Simulation summary

Calculations on defect complex V_O + 2 H near the heterointerface of an amorphous Al2O3 film on amorphous In3GaZn2O8 (0.4 Å into the a-Al2O3 from interface 2) with DFT (r2SCAN) (remark: one site in one model; a nearby site is lower; a lower state of another sort isn't counted; includes a wider rearrangement of the stack; a lower structure may be missing; not checked against measurements) yield a dissociation energy into 2 separate interstitial H atoms 5.8 Å into amorphous Al2O3 (positive if bound), Fermi level at the conduction band minimum of amorphous In3GaZn2O8 of -0.48 eV.